RPBE//PBE0-D3(BJ) predicts that the gas-phase reaction Zn(C2H5)(hfac) → Zn + CH3CH2OC(CF3)CHC(CF3)O (hfac: hexafluoroacetylacetonate) (remark: not checked against measurements) has a molar enthalpy of reaction at 298 K of 153.3 kJ mol⁻¹.

ωB97M-V//ωB97X-D3(BJ) gives the gas-phase reaction SiCl3(CH2CH2CH3) + cyclo[OSiH2OSiH2] → SiCl2(CH2CH2CH3)(OSiH2OSiH2Cl) (second reactant: a molecular model of a siloxane ring of two Si; surface modeled: silica) (remark: not checked against measurements) an enthalpy change from reactants to products at 298 K of -157.4 kJ mol⁻¹, a ΔG_rxn (100 °C, 1 bar) of -100.9 kJ mol⁻¹, a ΔG_rxn (200 °C, 1 bar) of -83.9 kJ mol⁻¹, a ΔG_rxn (300 °C, 1 bar) of -66.8 kJ mol⁻¹ and a ΔG_rxn (400 °C, 1 bar) of -49.5 kJ mol⁻¹.

ωB97M-V//ωB97X-D3(BJ) gives the gas-phase insertion MoO2I2 + SiF2 → MoO2(SiF2I)I (remark: this method missed its lab check on transition metals' reaction enthalpies; a species has a lower, rearranged form) an enthalpy change from reactants to products at 298 K of -79.4 kJ mol⁻¹, a ΔG_rxn (100 °C, 1 bar) of -20.2 kJ mol⁻¹, a ΔG_rxn (200 °C, 1 bar) of -3.4 kJ mol⁻¹, a ΔG_rxn (300 °C, 1 bar) of 13.3 kJ mol⁻¹ and a ΔG_rxn (400 °C, 1 bar) of 29.9 kJ mol⁻¹.

ωB97M(2)//PBE0-D3(BJ) predicts that the gas-phase reaction Cu(acac)2 + H2O → Cu(OH)(acac) + Hacac (acac: acetylacetonato) (remark: not checked against measurements) has a reaction enthalpy change, ΔH_rxn (298 K) of 105.8 kJ mol⁻¹.

r2SCAN-D4//ωB97X-D3(BJ) gives the gas-phase protolysis Ru(EtCp)2 + HI → Ru(EtCp)I + EtCpH (EtCpH: 1-ethylcyclopentadiene) (remark: the same calculation in ωB97M-V missed its lab check on transition metals' reaction enthalpies) an enthalpy change from reactants to products at 298 K of 161.6 kJ mol⁻¹.

PBE0-D3(BJ) gives the gas-phase reaction ZrCp2(OiPr)2 → ZrCp2H(OiPr) + Me2CO (remark: not checked against measurements) a reaction enthalpy change, ΔH_rxn (298 K) of 176.1 kJ mol⁻¹ and a ΔS_rxn at 298 K and 1 bar of 197 J/(mol K).

ωB97M-V//ωB97X-D3(BJ) predicts that the protonolysis reaction SiHCl₃(g) + H₂O₂(g) → SiHCl₂OOH(g) + HCl(g) has an enthalpy change from reactants to products at 298 K of -5.2 kJ mol⁻¹, a ΔG_rxn (100 °C, 1 bar) of -2.2 kJ mol⁻¹, a ΔG_rxn (200 °C, 1 bar) of -1.5 kJ mol⁻¹, a ΔG_rxn (300 °C, 1 bar) of -1.0 kJ mol⁻¹ and a ΔG_rxn (400 °C, 1 bar) of -0.6 kJ mol⁻¹.

PW6B95-D3(BJ)//ωB97X-D3(BJ) gives the gas-phase protolysis TaCl5 + HCOOH → Ta(HCOO)Cl4 + HCl (remark: the same calculation in ωB97M-V missed its lab check on transition metals' reaction enthalpies) an enthalpy change from reactants to products at 298 K of -19.9 kJ mol⁻¹.

r2SCAN-D4//ωB97X-D3(BJ) gives the gas-phase reaction HF + cyclo[NHSiH2NHSiH2] → NH2SiH2NHSiH2F (second reactant: a molecular model of a silazane ring of two Si; surface modeled: silicon nitride) (remark: not checked against measurements; a structure keeps a stray imaginary mode) an enthalpy change from reactants to products at 298 K of -184.8 kJ mol⁻¹.

ωB97M(2)//PBE0-D3(BJ) predicts that the gas-phase reaction AlH3(NMe3) → AlH(NMe3) + H2 (remark: not checked against measurements) has a reaction enthalpy change, ΔH_rxn (298 K) of 189.3 kJ mol⁻¹.

ωB97M-V//PBE0-D3(BJ) predicts that the gas-phase reaction CH3CH2OH → CH3CHOH + H (remark: not checked against measurements) has a molar enthalpy of reaction at 298 K of 392.1 kJ mol⁻¹.

RPBE//PBE0-D3(BJ) gives the gas-phase reaction CH3CH(CH3)CH(CH3)CH3 → CH3CH(CH3)CHCH3 + CH3 (remark: not checked against measurements) a molar enthalpy of reaction at 298 K of 306.9 kJ mol⁻¹.

r2SCAN-D4//ωB97X-D3(BJ) predicts that the gas-phase abstraction Co(tmeda)Cl2 + H → Co(tmeda)Cl + HCl (tmeda: tetramethylethylenediamine) (remark: the same calculation in ωB97M-V missed its lab check on transition metals' reaction enthalpies) has an enthalpy change from reactants to products at 298 K of -20.7 kJ mol⁻¹.

ωB97M(2)//PBE0-D3(BJ) gives the gas-phase reaction Cu(P(CH3)3)(acac) → Cu(acac) + P(CH3)3 (acac: acetylacetonate) (remark: not checked against measurements) a molar enthalpy of reaction at 298 K of 187.1 kJ mol⁻¹.

ωB97M(2)//PBE0-D3(BJ) predicts that the gas-phase reaction Ge(iPr-amd)2 + H2O → Ge(OH)(iPr-amd) + HiPr-amd (iPr-amd: N,N'-diisopropylacetamidinato) (remark: not checked against measurements) has a reaction enthalpy change, ΔH_rxn (298 K) of -16.6 kJ mol⁻¹.

PW6B95-D3(BJ)//ωB97X-D3(BJ) predicts that gas-phase ligand exchange between IrF₆ and Al(CH₃)₃ to form Ir(CH₃)F₅ and Al(CH₃)₂F (remark: not checked against measurements; strong spin-orbit coupling is left out) has an enthalpy change from reactants to products at 298 K of -201.9 kJ mol⁻¹.